{"formula": "HgGeSe", "sg": "Pmmn", "xc": "GGA-PBEsol", "remark": "doubtful: the cells may differ in a second way, such as a distortion that only some of them made, so their differences needn't come from the stated change", "mean distance from Se to its 4 nearest neighbours [Å]": 2.670}
{"formula": "ordered HgGeSe₀.₅S₀.₅", "sg": "No. 25", "case": "SL with (m, n) = (1, 1)", "xc": "GGA-PBEsol", "remark": "doubtful: the cells may differ in a second way, such as a distortion that only some of them made, so their differences needn't come from the stated change", "mean distance from Se to its 4 nearest neighbours [Å]": 2.635}
{"formula": "MnNiSeS", "sg": "No. 25", "case": "SL with (m, n) = (1, 1)", "xc": "r2SCAN+rVV10", "mean distance from Se to its 4 nearest neighbours [Å]": 2.318}
{"formula": "Au₃GaTe₂Se₂", "sg": "No. 42", "case": "SL with (m, n) = (1, 1)", "xc": "r²SCAN", "mean distance from Se to its 4 nearest neighbours [Å]": 2.550}
{"formula": "Cr₂TiSe₄", "sg": "No. 12", "xc": "r²SCAN", "mean distance from Se to its 4 nearest neighbours [Å]": 2.588}
{"formula": "Cu₄TiGeSe₃S₃", "sg": "No. 8", "case": "SL with (m, n) = (1, 1)", "xc": "r²SCAN", "mean distance from Se to its 4 nearest neighbours [Å]": 2.414, "mean distance from S to its 4 nearest neighbours [Å]": 2.292}
{"formula": "Nb₂Te₂Se", "sg": "No. 12", "xc": "r²SCAN", "mean distance from Se to its 4 nearest neighbours [Å]": 2.681}